Simulation summary

Formula; Case; Method; Remark; Result
hydroxylated monoclinic HfO2(001), with 7.6 bridging OH per nm²; "Si atom (in Cl5Si2; bonded to 3 Cl and Si) of the adsorbed product of the step O-H* + Si2Cl6 → O-Si(SiCl3)Cl2* + HCl (SiCl3 = trichlorosilyl), coverage 0.95 per nm²"; PBEsol ΔSCF on r²SCAN+rVV10 geometries; "not checked against measurements; the product may have lower forms"; ΔBE(Si 2p3/2) vs. Si bonded to 3 Cl and Si in Si₂Cl₆(g) -2.07 eV
clean (0001) surface of β-Si₃N₄; "Si atom (in Cl2HSi; bonded to H and 2 Cl, and to N of the surface) of reacted SiHCl3 (split into Cl2HSi (on N and Si) and Cl (on Si)), coverage 0.67 per nm²"; PBEsol ΔSCF on r²SCAN+rVV10 geometries; "not checked against measurements; the surface is metastable, as it has a lower form; other products may be lower"; Si 2p3/2 binding energy shift vs. gaseous SiHCl₃ (reference Si bonded to H and 3 Cl) -1.16 eV